Computed values

r2SCAN run on amorphous InGaZnO4 (a-InGaZnO4), O atom (bonded to 1 In, 2 Ga and 1 Zn; 3.60 Å from the defect) at interstitial H (charge +1; as a hydroxyl; nearest metals Ga at 2.5 Å, Zn at 2.5 Å, Zn at 2.7 Å, Ga at 2.7 Å and Ga at 2.8 Å) (remark: not checked against measurements; a learned potential made the glass; includes a lasting rearrangement of the glass; without the cell's charged background, about 0.2 eV higher per unit of positive charge; with the core hole its sign may differ) finished: O 1s binding energy shift without final-state effects, relative to the O average in the defect-free film = 0.47 eV, initial-state ΔBE(O 1s) vs. the same atom without the defect = 0.14 eV
r2SCAN run on amorphous indium gallium oxide with an atomic In:Ga ratio of 1:1, O atom (bonded to 2 In and 1 Ga; 2.99 Å from the defect) at an O vacancy holding two H (charge +2; as one H on metal and a hydroxyl; the missing O was bonded to 1 In and 2 Ga; nearest metals Ga at 1.8 Å, Ga at 1.9 Å, In at 2.4 Å, Ga at 3.4 Å and In at 3.8 Å) (remark: not checked against measurements; a learned potential made the glass; without the cell's charged background, about 0.2 eV higher per unit of positive charge; with the core hole its sign may differ) finished: O 1s binding energy shift without final-state effects, relative to the O average in the defect-free film = 0.48 eV, initial-state ΔBE(O 1s) vs. the same atom without the defect = 0.63 eV
r2SCAN run on amorphous indium gallium zinc oxide with an atomic ratio of In:Ga:Zn = 3:1:1, O atom (bonded to 1 In, 1 Ga and 2 Zn; 2.34 Å from the defect) at an O vacancy holding two H (charge 0; as two H on metals; the missing O was bonded to 3 In and 1 Ga; nearest metals Ga at 1.8 Å, In at 2.3 Å, In at 2.7 Å, In at 2.7 Å and In at 3.4 Å) (remark: not checked against measurements; a learned potential made the glass; with the core hole its sign may differ) finished: O 1s binding energy shift without final-state effects, relative to the O average in the defect-free film = -0.14 eV, initial-state ΔBE(O 1s) vs. the same atom without the defect = -0.13 eV
r2SCAN run on amorphous indium gallium zinc oxide with an atomic ratio of In:Ga:Zn = 1:3:6, O atom (bonded to 2 Ga and 1 Zn; 2.73 Å from the defect) at interstitial H (charge +1; as a hydroxyl; nearest metals Zn at 2.4 Å, Ga at 2.4 Å, Ga at 2.5 Å, Ga at 2.5 Å and Zn at 2.6 Å) (remark: not checked against measurements; a learned potential made the glass; includes a lasting rearrangement of the glass; without the cell's charged background, about 0.2 eV higher per unit of positive charge; with the core hole its sign may differ) finished: O 1s binding energy shift without final-state effects, relative to the O average in the defect-free film = 0.13 eV, initial-state ΔBE(O 1s) vs. the same atom without the defect = -0.24 eV